First-principles data

Calculations on Hf(Zr) in Ruddlesden-Popper Ba2ZrO4 (1 in 5) with MACE-MPA-0 (machine-learned potential) yield a substitution energy E_sub of -0.7 eV.

With DFT (PBE), we obtain for V(Ru) (q = 0) in RuPt2 (Immm, No. 71) (27-atom cell) a mean radial displacement of the defect's first coordination shell (positive outward) of -0.025 Å and a largest host-atom relaxation distance of 0.068 Å.

With DFT (PBE), we obtain for I(Se) in MgZnSSe (Pmm2, No. 25) (1 in 8) a substitution energy E_sub of 1.9 eV.

With DFT (PBEsol), we obtain for Ag4Te3 (R-3m, No. 166) a near-Fermi-level density of states (DOS, window half-width ≈ 0.2 eV) of 0.544 states/eV per atom.

Calculations on B(Si) (site 1 of 2) in GeSi3O8 (P2/m, No. 10) (1 in 12) with PBE+D3 (remark: doubtful: it includes the strain energy of another functional's geometry) yield a substitution energy E_sub of 5.2 eV.

Calculations on a sheet of BN (Fmm2) (1 layer) with optB88-vdW yield a VBM depth below vacuum of 6.1 eV.

Calculations on the silver chromium disulfide(11-20) surface (R3m, No. 160) (5.2 Å film) with DFT (PBE) yield a maximum local spin moment of 3.027 μ_B.

Calculations on Hg2TeSe (P-4m2) with DFT (PBE) (remark: doubtful) yield an arithmetic mean of the Voigt and Reuss shear moduli of 11.70 GPa, a Young's modulus E in the Hill approximation of 31.81 GPa, a polycrystalline Poisson's ratio ν (Hill average) of 0.360, a polycrystalline longitudinal sound velocity of 2.672 km/s, a polycrystalline transverse sound velocity of 1.250 km/s and a θ_D^el of 129.7 K.